DFT results

## single W adatom on the W_0.75Al_0.25 surface alloy on W(110) (alloyed in the top layer only)
RPBE results
remark: the same calculation in r2SCAN+rVV10 missed its lab check on metal adatoms; the added element's arrangement is assumed
adsorption energy from the free atom (negative if bound): -6.143 eV

## Ti adatom on Cu(111)
RPBE results
remark: the same calculation in r2SCAN+rVV10 missed its lab check on metal adatoms
adsorption energy from the free atom (negative if bound): -2.949 eV

## a single Cu adatom on Ru(0001) with Si in a quarter of its top layer
GGA-PBEsol results
remark: the same calculation in r2SCAN+rVV10 missed its lab check on metal adatoms; the added element's arrangement is assumed
adsorption energy from the free atom (negative if bound): -3.407 eV

## lone zirconium adatom on the graphene surface
r²SCAN+rVV10 results
remark: this method missed its lab check on metal adatoms
adsorption energy from the free atom (negative if bound): -1.832 eV

## single Rh adatom on the Rh_0.75Mn_0.25 surface alloy on Rh(111) (alloyed in the top layer only)
r²SCAN+rVV10 results
remark: this method missed its lab check on metal adatoms; the program warned about an electronic state; the added element's arrangement is assumed
adsorption energy from the free atom (negative if bound): -4.484 eV

## a single Mo adatom on bare TiC(100)
RPBE results
remark: the same calculation in r2SCAN+rVV10 missed its lab check on metal adatoms
adsorption energy from the free atom (negative if bound): -3.107 eV

## In_1 on monolayer MoS<sub>2</sub>
r²SCAN+rVV10 results
remark: this method missed its lab check on metal adatoms; may depend on the cell and k-mesh
adsorption energy from the free atom (negative if bound): -1.342 eV

## single Co atom adsorbed on a pseudomorphic Cu single layer on Co(0001)
r²SCAN+rVV10 results
remark: this method missed its lab check on metal adatoms; the added element's arrangement is assumed
adsorption energy from the free atom (negative if bound): -3.273 eV

## Mo adatom on Os(0001)
RPBE results
remark: the same calculation in r2SCAN+rVV10 missed its lab check on metal adatoms
adsorption energy from the free atom (negative if bound): -4.995 eV

## Cu_1 on monolayer MoTe<sub>2</sub>
rev-vdW-DF2 results
remark: the same calculation in r2SCAN+rVV10 missed its lab check on metal adatoms
adsorption energy from the free atom (negative if bound): -1.355 eV

## Ru adatom on Mo(110)
RPBE results
remark: the same calculation in r2SCAN+rVV10 missed its lab check on metal adatoms
adsorption energy from the free atom (negative if bound): -5.771 eV

## one Al atom adsorbed on Si(111) with each topmost Si atom capped by a single H
r²SCAN+rVV10 results
remark: this method missed its lab check on metal adatoms; the adatom is only metastable, as it can react with the surface; may depend on the cell and k-mesh
adsorption energy from the free atom (negative if bound): -0.839 eV